Computed values

DFT-LDA gives the (10-10) surface of RbC8 (P6/mmm) (12.8 Å film) a surface energy of 3.04 J/m2. DFT (PBEsol) predicts that the (110) surface of ZnTe (F-43m) (19.7 Å film) (remark: doubtful: it includes the strain energy of another functional's geometry) has a surface energy of 0.34 J/m2. Experimentally, it has a surface energy of 0.56 J/m² ((110) face, fracture energy, fracture experiments). DFT-LDA gives the (010) surface of MnP-type ZrTe (t_film = 9.3 Å) a surface energy of 1.23 J/m2. DFT (PBEsol) gives the (001) surface of OsSbSe (P21/c) (t_film = 8.9 Å) a surface energy of 1.32 J/m2. DFT (PBEsol) predicts that the (001) surface of WAl12 (Im-3) (t_film = 3.8 Å) has a surface energy of 1.40 J/m2. DFT (PBEsol) gives the (111) surface of L12 La3In (t_film = 5.9 Å) (remark: doubtful: it includes the strain energy of another functional's geometry) a surface energy of 0.94 J/m2. PW91 predicts that the (001) surface of low cristobalite (SiO2) (t_film = 5.3 Å) (remark: doubtful: it includes the strain energy of another functional's geometry) has a surface energy of 1.99 J/m2. As measured, SiO2 (phase not stated) has a mean surface energy of 0.307 J/m² (silica). DFT (PBEsol) gives the (11-20) surface of CdZn4S4Se (R3m) (t_film = 7.8 Å) a surface energy of 0.43 J/m2. DFT (PBEsol) predicts that the (110) surface of β-brass (CuZn) (Pm-3m) (t_film = 10.5 Å) (remark: doubtful: it includes the strain energy of another functional's geometry) has a surface energy of 1.41 J/m2. PET-OMat-S (machine-learned potential) predicts that the (100) surface of PtNiSi2 (Pmn21) (t_film = 5.3 Å) has a surface energy of 1.47 J/m2. PET-OMAD-S (machine-learned potential) gives the (11-20) surface of MgCu3 (R-3m) (5.4 Å film) a surface energy of 1.17 J/m2. PET-OMat-S (machine-learned potential) predicts that the (110) surface of InSb (t_film = 4.6 Å) has a surface energy of 0.30 J/m2. r2SCAN meta-GGA gives the (110) surface of SrCaOsH6 (F-43m) (t_film = 5.2 Å) a surface energy of 0.74 J/m2. revPBE gives the (010) surface of MnP-type PdSi (t_film = 3.5 Å) (remark: doubtful: it includes the strain energy of another functional's geometry) a surface energy of 1.31 J/m2. PET-OMat-S (machine-learned potential) predicts that the (11-20) surface of InGaNAs (P3m1) (t_film = 7.4 Å) has a surface energy of -0.10 J/m2. SevenNet-0 (machine-learned potential) predicts that the (111) surface of L12 Pd3Fe (Pm-3m) (6.6 Å film) has a surface energy of 1.45 J/m2. SevenNet-l3i5 (machine-learned potential) gives the (110) surface of RuNiAl2 (P4/mmm) (t_film = 10.5 Å) a surface energy of 1.78 J/m2. DFT (PBE) predicts that the (010) surface of AlBN2 (Pmc21) (t_film = 10.0 Å) (remark: doubtful: it includes the strain energy of another functional's geometry) has a surface energy of 2.73 J/m2. DFT (PBEsol) gives the (10-10) surface of hexagonal CdTe (t_film = 4.0 Å) a surface energy of 0.22 J/m2. DFT (PBEsol) gives the (311) surface of Al (Fm-3m) (10.9 Å film) a surface energy of 1.15 J/m2. When Al (Fm-3m) is measured, the mean surface energy is 1.14 J/m² (in ultra high vacuum or helium). DFT (PBE) predicts that the (100) surface of ThCr2Si2-type YIr2Si2 (t_film = 10.0 Å) (remark: doubtful: it includes the strain energy of another functional's geometry) has a surface energy of 2.05 J/m2. MACE-MPA-0 (machine-learned potential) predicts that the (110) surface of IrCoAl2 (P4/mmm) (t_film = 8.3 Å) has a surface energy of 1.99 J/m2. DFT (PBE) gives the (001) surface of C49 TiSi2 (Cmcm) (t_film = 10.7 Å) (remark: doubtful: it includes the strain energy of another functional's geometry) a surface energy of 1.55 J/m2. r2SCAN meta-GGA gives the (0001) surface of GaInO3 (R-3) (t_film = 9.4 Å) a surface energy of 1.32 J/m2.